Calculated properties

Si13C14P (R3), compare: mixture by LDA against the same mixture relaxed again -> LDA energy relative to the mixture of competing phases 26 meV/atom
K7GeO4(PO4) (P21), compare: mixture by LDA against the same mixture relaxed again -> LDA energy relative to the mixture of competing phases 25 meV/atom
Ta₄Cu₂O₁₁ (C2/c), compare: mixture by LDA against the same mixture relaxed again -> LDA energy relative to the mixture of competing phases 22 meV/atom
BiNaRb₂F₆ (P2₁/c), compare: mixture by LDA against the same mixture relaxed again -> LDA energy relative to the mixture of competing phases 24 meV/atom
ordered In₀.₂Ga₀.₈N (I4̄), compare: mixture by LDA against the same mixture relaxed again -> LDA energy relative to the mixture of competing phases 0.0 meV/atom
Sc2Mg6N (P-3m1), compare: mixture by LDA against the same mixture relaxed again -> LDA energy relative to the mixture of competing phases 5 meV/atom